When the recoil ejection of Hf from the surface of fluorinated monoclinic HfO2(001), with 7.6 bridging F per nm² (kick 50° from the outward normal at a random open azimuth to the Hf atom, which has 4 Hf-O and 2 Hf-F bonds to the surface and lies 1.13 Å below the highest atom, 1.06 nm² cell at 0 K, one trajectory after a recoil of 36.23 eV, the departing fragment being the kicked atoms with any ligands that hung on them, less any that have broken away) is calculated with r2SCAN molecular dynamics (remark: may be off, as the trajectory didn't conserve energy well), the rise of the departing fragment at 117.59 fs is 3.50 Å, the rise of the departing fragment at 152.63 fs is 4.00 Å and the rise of the departing fragment at 193.41 fs is 4.51 Å.